DFT results

AlNiCoTa (space group F-43m, No. 216), 1 + 1 superlattice by PBEsol -> speed of sound (shear waves, polycrystal) 2.206 km/s, Debye temperature from elastic wave velocities 317.3 K